Task: estimate the r2SCAN result for an O vacancy with added 2 H near the interface of amorphous HfO2 on amorphous In3GaZn2O8 (0.1 Å into the amorphous HfO2 from interface 1) (remark: one site in one model; a lower structure may be missing; the passivant doesn't stay bonded at the defect; a nearby site is lower; a lower state of another sort isn't counted; not checked against measurements).
Answer: energy released on binding 2 free H atoms, for E_F = E_VBM of amorphous In3GaZn2O8 7.72 eV, total energy gain from adding 2 free H atoms, with the Fermi level in the middle of the gap of amorphous In3GaZn2O8 6.54 eV and binding energy against dissociation into 2 free H atoms (positive = bound), at E_F = E_C of amorphous In3GaZn2O8 5.36 eV

Task: estimate the r2SCAN result for O vacancy decorated with 2 H atoms near the amorphous HfO2/amorphous InGa3Zn2O8 interface (at a depth of 1.0 Å in amorphous HfO2 from interface 1) (remark: one site in one model; includes a wider rearrangement of the stack; a lower structure may be missing; the passivant doesn't stay bonded at the defect; not checked against measurements).
Answer: energy released on binding 2 free H atoms, for E_F = E_VBM of amorphous InGa3Zn2O8 8.87 eV, total energy gain from adding 2 free H atoms, with the Fermi level in the middle of the gap of amorphous InGa3Zn2O8 7.16 eV and binding energy against dissociation into 2 free H atoms (positive = bound), at E_F = E_C of amorphous InGa3Zn2O8 5.45 eV